C1 Ga1 Nb2 (space group #160) by r2SCAN => unscreened plasma frequency 4.7 eV, root mean square electron velocity on the Fermi surface 0.53 ×10⁶ m/s, total density of states at EF (spin up + spin down) 0.45 per eV per atom, electron-phonon coupling strength 0.42, transport EPC parameter 0.45, phonon energy at which the cumulative transport electron-phonon coupling reaches half its total 24 meV
Ag2 Al1 Ga1 Se4 (space group #82), electrons as charge carriers by HSE06+SOC => peak thermoelectric power factor per relaxation time at room temperature 1.5 ×10¹⁰ W/(m K² s), peak thermoelectric power factor per relaxation time at 600 K 4.2 ×10¹⁰ W/(m K² s), peak thermoelectric power factor per relaxation time at 900 K 7.5 ×10¹⁰ W/(m K² s)